First-principles data

Formula  Symmetry  Case  Method  Remark  Result
brannerite-type ZnV2O6  -  O self-interstitial (O_{i})  HSE06 hybrid DFT  -  transition level above valence band (+1/0) 1.39 eV; transition level below conduction band (+1/0) 2.43 eV; transition level above valence band (0/-2) 2.90 eV; transition level below conduction band (0/-2) 0.92 eV
sulvanite-type Cu3NbS4  -  Mn on the Nb site (Mn_{Nb})  HSE06 hybrid DFT  -  transition level above valence band (0/-1) 1.33 eV; transition level below conduction band (0/-1) 1.29 eV; transition level above valence band (-1/-2) 2.18 eV; transition level below conduction band (-1/-2) 0.45 eV
La2MnIr3  R-3m  (01-12) surface, ending in half a plane of MnIr over La  r2SCAN meta-GGA  -  outer atoms move out from slab middle (Ir) -0.37 Å; outer atoms move out from slab middle (Mn) -0.06 Å
Ga0.933Ru0.067Sb  F-43m  random alloy  r2SCAN+rVV10  -  formation energy -0.14 eV/atom
CuGaOS  P21/c, monoclinic  Fe on the Cu site (Fe_{Cu}), in the growth environment that most promotes this defect  r2SCAN with HSE06 band edges  -  formation energy with Fermi level in mid gap 1.02 eV
monoclinic ZrO2  P21/c, monoclinic  Ti in an interstitial position (Ti_{i})  r2SCAN with HSE06 band edges  -  emission width at 300 K (electron capture at charge +4) 0.66 eV
BaZnAsF  P4/nmm, tetragonal  electron self-trapping  r2SCAN meta-GGA  no self-trapped carrier was found  trapping energy 0.00 eV
anti-K2NiF4-type Ca4Sb2O  -  vacancy on the O sublattice (V_{O})  HSE06 hybrid DFT  further charges may be stable  transition level above valence band (+1/0) 1.02 eV; transition level below conduction band (+1/0) 0.52 eV